DFT results

monoclinic Ag4Cu2AsPSe8 (C2) / hybrid DFT (HSE06) (remark: doubtful: it includes the strain energy of another functional's geometry) / mixing enthalpy with respect to I-4 Ag2CuPSe4 and I-4 Ag2CuAsSe4 0.238 meV atom⁻¹